DFT results

Compound, Case, Theory, Remark, ΔE_ads for the molecularly adsorbed state (negative = stable) [eV]
amorphous SiO2 surface with an OH density of 4.1 nm⁻², "MoO2Cl2 adsorbed on a full inhibitor layer of butyltrihydroxysilane (bound by Si(nBu)(OH)3 + H* → SiC4H11O2* + H2O; 2.8 per nm²), 1.45 nm² cell", optB88-vdW//r²SCAN+rVV10, not checked against measurements; one patch of a glass that a learned potential made; the slab has a lower form, -1.05